Computed values

gaseous NiCl2(SMe2), name: dichloro(dimethyl sulfide)nickel by binary-encounter-Bethe (BEB) theory on Hartree-Fock orbitals with an ωB97M-V threshold (remark: not checked against measurements; its ionization threshold is unsure; Hartree-Fock's electronic state may differ from DFT's) → k_iz (Maxwellian, T_e = 2 eV) 3.3e-16 m³/s, k_iz (Maxwellian, T_e = 3 eV) 3e-15 m³/s, k_iz (Maxwellian, T_e = 5 eV) 2.1e-14 m³/s, k_iz (Maxwellian, T_e = 10 eV) 1.2e-13 m³/s
the asymmetric 43.2° grain boundary (5 -8 4)/(-10 -2 1) (Σ35) in L12 Al3Li by LAK + Landauer transport (remark: the same calculation in r2SCAN missed its lab check on pure metals' clean boundaries; a form of nearly equal energy has another resistance) → ASR (area-specific resistance) 0.894 fΩ m², electron reflection coefficient R (mean), (5 -8 4) side incidence 44.2 %, electron reflection coefficient R (mean), (-10 -2 1) side incidence 44.5 %, conductance per area from the Landauer formula 0.4962 ×10¹⁵ S/m²
first transition state in the aqueous cleavage of the Si-N bond of Si(NH2)3-NHSiH3 (a cluster model of silicon nitride) by F⁻ with NH4⁺, 3 further explicit waters, etchant at 1 mol/L, its parts already together, associative path; at this point: Si-F forms by B3LYP-D4/C-PCM → Si(central)–N(leaving) bond length 1.734 Å, absolute value of the imaginary frequency 133 cm^-1, internuclear distance of the nascent Si–F bond 2.351 Å, forming bond–leaving group bond angle 79 deg
silicon (Si), point defect Au_{i}, charge 0, spin 1/2, about Td symmetry, nucleus: Si with 4 Si at 2.36 Å, 4.7 Å from the atom with the most spin, mean of 4 alike by hybrid DFT (HSE06) (remark: this charge is never the stable one; probably depends on the cell's size) → local spin population from Voronoi analysis 0.003 electrons, atomic s spin population ρ_s (PAW sphere) 0.002 electrons
surface reaction CH3C_ads → CH2C_ads + H_ads on single-crystal Rh(211) by optB88-vdW//rev-vdW-DF2 (remark: not checked against measurements) → energy of reaction with all species adsorbed separately 0.05 eV
breakdown of CCHCCCH(C)O already adsorbed on ruthenium (10-15) into CCHCC* and CCHO* by RPBE//rev-vdW-DF2 (remark: not checked against measurements) → energy of reaction with all species adsorbed separately -1.31 eV
melt-quenched amorphous InGaZnO4 (quench rate 3 K/ps), In atom (bonded to 6 O; 2.94 Å from the defect) at interstitial H (charge -1; as H on metal; nearest metals Zn at 1.5 Å, Ga at 2.5 Å, Ga at 2.7 Å, In at 2.9 Å and Ga at 3.0 Å) by DFT (r2SCAN) (remark: such values missed their lab check, which had only other elements; a learned potential made the glass; usually not the lowest form at this charge; includes a lasting rearrangement of the glass) → indium-115 quadrupolar coupling C_Q 218 MHz, EFG asymmetry parameter η 0.57
dehydrated a-SiO2 (1.4 free OH nm⁻², strained and exposed Si), SiHCl3 adsorbed, A = 1.45 nm² per cell by optB88-vdW//r2SCAN+rVV10 (remark: not checked against measurements; one patch of a glass that a learned potential made; the slab has a lower form) → molecular adsorption energy (negative if bound) -0.74 eV
the gas-phase reaction Al(N(CH3)2)2(CH3O) → AlH(N(CH3)2)2 + HCHO by ωB97M-V//PBE0-D3(BJ) (remark: this method missed its lab check on main-group barriers; the saddle lies below the separated products) → one-step enthalpy of activation, 298 K 206.4 kJ mol⁻¹
bare W(110), inhibitor layer of aniline (bound by aniline → C6H6N* + ½ H2), 1.48 nm² cell by RPBE//r2SCAN+rVV10 (remark: r2SCAN+rVV10 missed its lab check on layers' densities and losses) → differential adsorption reaction energy per molecule, 0 → 0.7 molecules/nm² (negative = exothermic) -0.77 eV, differential adsorption reaction energy per molecule, 0.7 → 1.3 molecules/nm² (negative = exothermic) -0.90 eV
Cu in place of one Si atom in the top plane of the Si-terminated NiSi2(111) surface by rev-vdW-DF2 → height of Cu relative to the top atomic plane of the clean surface -0.27 Å, distance of Cu from the ideal lattice position 0.27 Å, nearest-neighbor Cu–Ni distance 2.39 Å, nearest-neighbor Cu–Si distance 2.45 Å, q_Bader(Cu) 0.00 e, maximum displacement of the host atoms 0.13 Å
amorphous multicomponent oxide with In, Ga and Zn cations in a mole ratio of 4:2:3, O atom (bonded to 1 In, 1 Ga and 1 Zn; 3.61 Å from the defect) at an O vacancy (charge 0; the missing O was bonded to 2 In and 1 Ga; nearest metals Ga at 1.6 Å, In at 1.8 Å, In at 1.9 Å, In at 3.1 Å and Ga at 3.3 Å) by LAK on r2SCAN geometries (remark: such values missed their lab check; a learned potential made the glass) → ¹⁷O quadrupole coupling constant (C_Q) 4.38 MHz
an isolated pair of neutral C and La atoms, lowest electronic state found, classical scattering by the repulsive part of the potential, La striking C at rest, by laboratory energy by scalar-relativistic r2SCAN (remark: not checked against measurements) → nuclear stopping cross section at 1256 eV 534 eV Å², nuclear stopping cross section at 3769 eV 932 eV Å², nuclear stopping cross section at 12565 eV 1470 eV Å², nuclear stopping cross section at 37695 eV 1950 eV Å²
gaseous AlMe(OSiH3)⁻, singlet, anion of: methyl(siloxo)aluminium by ωB97X-D3(BJ) → ZPVE 1.723 eV
NH2/NH-terminated β-Si3N4(0001) (6.0 NH2 nm⁻², 6.0 NH nm⁻²), reaction N-GaEt2* + NH3 → N-GaEt(NH2)* + C2H6 (co-reactant's ligand exchange; following N-H* + GaEt3 → N-GaEt2* + C2H6; the grafted Ga is bonded to one N and one NH2 of the surface), A = 1.50 nm² per surface cell by transition-state theory on r2SCAN+rVV10 (remark: this method missed its lab check on barriers) → log10 r (r in s⁻¹ per free site), from the gas phase at 1 Torr and 100 °C -10.6, log10 r (r in s⁻¹ per free site), from the gas phase at 1 Torr and 200 °C -7.6, log10 r (r in s⁻¹ per free site), from the gas phase at 1 Torr and 300 °C -5.6, log10 r (r in s⁻¹ per free site), from the gas phase at 1 Torr and 400 °C -4.2, log10 of the rate constant in s⁻¹ from the adsorbed state at 100 °C -6.0, log10 of the rate constant in s⁻¹ from the adsorbed state at 200 °C -1.9
OH⁻-mediated Ge–Ge scission of GeH(SiH3)2-GeH3 (a cluster representing SiGe) in aqueous medium, 3 additional explicit water molecules, 1 M etchant, direct pathway without adduct formation by PBE0-D3(BJ)/SMD//B3LYP-D4 (remark: this method missed its lab check) → ΔG(separated reactants → reactant complex) at 25 °C 33.7 kJ mol⁻¹, ΔG‡ relative to separated reactants at 25 °C (TS1: Ge–O forming, Ge–Ge breaking, H transfer) 92.3 kJ mol⁻¹, Gibbs energy with respect to the infinitely separated reactants of the intermediate with the bond cleaved and a new group attached to the centre at 25 °C 90.3 kJ mol⁻¹, ΔG of TS2 vs. separated reactants (H transfer, 25 °C) 114.5 kJ mol⁻¹, Gibbs free energy of the product complex relative to the separated reactants at 25 °C 58.7 kJ mol⁻¹